## CrSiSe3 (space group R-3)
r2SCAN+rVV10 results
root-mean-square displacement of chromium along the c axis at 298 K: 0.109 angstrom
rms displacement of Cr perpendicular to c at 298 K: 0.083 angstrom
root-mean-square displacement of silicon along the c axis at 298 K: 0.114 angstrom
rms displacement of Si perpendicular to c at 298 K: 0.084 angstrom
root-mean-square displacement of selenium along the c axis at 298 K: 0.111 angstrom
rms displacement of Se perpendicular to c at 298 K: 0.086 angstrom

## Ag2GeO3 (space group Cmc21)
HSE06 with spin–orbit coupling results
intrinsic Seebeck coefficient at 600 K with DOS scattering: -1008 uV/K
intrinsic Seebeck coefficient at 900 K with DOS scattering: -675 uV/K

## Na4P2S6 (space group C2/m)
r²SCAN results
remark: without LO-TO splitting
ω_max(Γ): 571 cm-1

## ScHBrCl (space group P63mc), at 300 K
r2SCAN+rVV10 results
median group velocity of heat-carrying phonons along the direction of highest thermal conductivity: 2.6 km/s
median τ_ph (heat carriers, highest-κ direction): 9.3 ps

## ZnMnSe2 (space group P3m1)
r²SCAN results
average phonon frequency of the Zn atoms: 139 cm-1
average phonon frequency of the Mn atoms: 165 cm-1
average phonon frequency of the Se atoms: 150 cm-1

## Sr3AlO4F (space group I4/mcm), at 300 K
r²SCAN results
a-axis lattice thermal conductivity of a single 100 nm grain: 1.8 W/m·K
b-axis lattice thermal conductivity of a single 100 nm grain: 1.8 W/m·K
intragrain lattice thermal conductivity along c for a grain size of 100 nm: 1.5 W/m·K

## BeZnSi2As4 (space group I-4), electrons as charge carriers
r2SCAN with spin–orbit coupling results
S (900 K, doping 1e+18 cm⁻³): -659 uV/K
S (900 K, doping 1e+19 cm⁻³): -463 uV/K
S (900 K, doping 1e+20 cm⁻³): -270 uV/K
S (900 K, doping 1e+21 cm⁻³): -117 uV/K

## LiTaO2 (space group P63/mmc)
r²SCAN results
avg. on-site spring constant k of Li: 50 N/m
avg. on-site spring constant k of Ta: 578 N/m
avg. on-site spring constant k of O: 223 N/m

## Rb2Ba3Cu2Sb2S10 (space group C2/m), electrons as charge carriers
HSE06 with spin–orbit coupling results
S (900 K, doping 1e+18 cm⁻³): -691 uV/K
S (900 K, doping 1e+19 cm⁻³): -493 uV/K
S (900 K, doping 1e+20 cm⁻³): -296 uV/K
S (900 K, doping 1e+21 cm⁻³): -108 uV/K

## Sr2SnSe3 (space group Immm)
HSE06 with spin–orbit coupling results
intrinsic carrier concentration at 900 K: 2.8e+15 cm^-3

## La2Cu(SeO3)4 (space group P21/c)
r²SCAN results
distance to the convex hull: 0.0 meV/atom
E_coh: 4.68 eV per atom
density: 4.71 g/cm³

## ordered Ge0.125Si0.875O2 (space group P3121)
r²SCAN results
elastic modulus c11: 81.4 GPa
elastic modulus c12: 14.6 GPa
elastic modulus c13: 16.5 GPa
elastic modulus c33: 108 GPa
elastic modulus c44: 56.4 GPa
elastic modulus c14: 15.0 GPa

## ordered CuGa0.5Al0.5Se2 (space group I-4)
HSE06 with spin–orbit coupling results
undoped a-axis Seebeck coefficient at 900 K: -681 uV/K
Seebeck coefficient along c at zero doping and T = 900 K: -639 uV/K

## Ag2SnGeS4 (space group Pmn21)
r²SCAN results
avg. on-site spring constant k of Ag: 39 N/m
avg. on-site spring constant k of Sn: 76 N/m
avg. on-site spring constant k of Ge: 239 N/m
avg. on-site spring constant k of S: 118 N/m

## Na2BaMg(PO4)2 (space group P-3), holes
r2SCAN with spin–orbit coupling results
S (900 K, doping 1e+18 cm⁻³): 865 uV/K
S (900 K, doping 1e+19 cm⁻³): 666 uV/K
S (900 K, doping 1e+20 cm⁻³): 468 uV/K
S (900 K, doping 1e+21 cm⁻³): 268 uV/K

## Sr2BN2Br (space group R-3m)
r²SCAN results
static k value: 7.3

## Bi3InO7 (space group C2221), holes
r2SCAN with spin–orbit coupling results
remark: The undoped crystal's own electrons and holes change the coefficient by 10 μV/K or more up to 10¹⁹ per cm³ at 300 K, up to 10²⁰ at 600 K and up to 10²¹ at 900 K, and the second set's often at heavier doping and lower temperature too. Those values, of which some even have their sign reversed, hang on the gap, and on giving electrons and holes the same relaxation time. r2SCAN usually makes a gap too narrow. HSE06 gives these bands a gap of 0.39 eV
S (900 K, doping 1e+18 cm⁻³): 1 uV/K
S (900 K, doping 1e+19 cm⁻³): 3 uV/K
S (900 K, doping 1e+20 cm⁻³): 28 uV/K
S (900 K, doping 1e+21 cm⁻³): 148 uV/K

## Y3CuGeSe7 (space group P63)
r²SCAN results
remark: without LO-TO splitting
ω_max(Γ): 298 cm-1

## Y2CBr2 (space group R-3m)
r2SCAN+rVV10 results
heat of formation: -1.56 eV per atom

## AgBiOTe (space group P4/nmm)
r²SCAN results
atomic volume: 21.2 Å3/atom

## TiNi2Cu (space group Pmmn)
r²SCAN results
vibrational Helmholtz free energy at 50 K: 37 meV/atom
vibrational Helmholtz free energy at 100 K: 35 meV/atom
vibrational Helmholtz free energy at 200 K: 21 meV/atom
vibrational Helmholtz free energy at 298 K: -4 meV/atom
vibrational Helmholtz free energy at 600 K: -121 meV/atom
vibrational Helmholtz free energy at 1000 K: -335 meV/atom

## Ag2BeSnS4 (space group I-4), T = 300 K
r²SCAN results
lattice thermal conductivity κ_L: 0.99 W/m·K
isotope-pure lattice thermal conductivity (LTC): 1.0 W/m·K
lattice thermal conductivity κ_L for 100 nm grains: 0.75 W/m·K
lattice heat diffusivity: 0.58 mm²/s
isochoric volumetric heat capacity: 1.73 MJ/(m³ K)
mode-heat-capacity-weighted average anharmonic linewidth as a percentage of frequency: 3.3

## tetragonal zircon BiVO4
r²SCAN results
Frohlich mass (hole): 0.92 m_0
Fröhlich effective mass for electrons: 2.3 m_0

## Ag2ZnSiS4 (space group Pc), electrons
r2SCAN with spin–orbit coupling results
S (900 K, doping 1e+18 cm⁻³): -451 uV/K
S (900 K, doping 1e+19 cm⁻³): -258 uV/K
S (900 K, doping 1e+20 cm⁻³): -98 uV/K

## Mn2Ge (space group P63/mmc), T = 300 K
r²SCAN results
3rd-order/2nd-order force ratio in percent for thermal displacements with classical statistics: 19
percent of heat-carrying phonon scattering due to four-phonon processes: 9
off-diagonal contribution to lattice thermal conductivity in percent: 5

## LiCaVF6 (space group P312)
r2SCAN+U results
specific isochoric heat capacity c_v at T = 298 K: 0.886 J/g·K

## CaAsP (space group C2)
r²SCAN results
Kurtz–Perry effective second-harmonic generation coefficient d_KP: 60.3 pm/V
largest nonlinear optical coefficient d with fundamental and second harmonic polarised in the same direction: 108 pm/V
nonlinear optical Miller delta δ_M: 0.046 pm/V

## Bi2Cu2O2TeS (space group P4mm)
HSE06 with spin–orbit coupling results
intrinsic Seebeck coefficient at 300 K with DOS scattering: -414 uV/K
intrinsic Seebeck coefficient at 600 K with DOS scattering: -226 uV/K
intrinsic Seebeck coefficient at 900 K with DOS scattering: -170 uV/K

## ordered Sr1.5Ca0.5CuO3 (space group Cm)
r2SCAN and HSE06 results
maximum polar-mode LO frequency ω_LO: 639 cm-1

## MnPSe4 (space group C2/m), T = 300 K
r2SCAN+rVV10 results
median free path ℓ of the phonons that carry heat: 39 nm
thermal-conductivity-weighted median phonon group velocity: 2.5 km/s
median relaxation time τ of the heat carriers: 14 ps

## CuGa3As2Se2 (space group P-4m2), electrons as charge carriers
r2SCAN with spin–orbit coupling results
remark: The undoped crystal's own electrons and holes change the coefficient by 10 μV/K or more up to 10¹⁸ per cm³ at 600 K and up to 10¹⁹ at 900 K, and the second set's often at heavier doping and lower temperature too. Those values hang on the gap, and on giving electrons and holes the same relaxation time. r2SCAN usually makes a gap too narrow. HSE06 gives these bands a gap of 0.91 eV
S (600 K, doping 1e+18 cm⁻³): -192 uV/K
S (600 K, doping 1e+19 cm⁻³): -110 uV/K
S (600 K, doping 1e+20 cm⁻³): -90 uV/K

## rock-salt ScP
r2SCAN with spin–orbit coupling results
remark: The undoped crystal's own electrons and holes change the coefficient by 10 μV/K or more up to 10²¹ per cm³ at 300 K, up to 10²¹ at 600 K and up to 10²¹ at 900 K, and the second set's often at heavier doping and lower temperature too. Those values, of which some even have their sign reversed, hang on the overlap, and on giving electrons and holes the same relaxation time. r2SCAN can close a real gap. HSE06 gives these bands no gap
intrinsic conductivity normalised by the relaxation time τ at 300 K: 150 ×10¹⁸ per Ω m s
intrinsic conductivity normalised by the relaxation time τ at 600 K: 150 ×10¹⁸ per Ω m s
intrinsic conductivity normalised by the relaxation time τ at 900 K: 150 ×10¹⁸ per Ω m s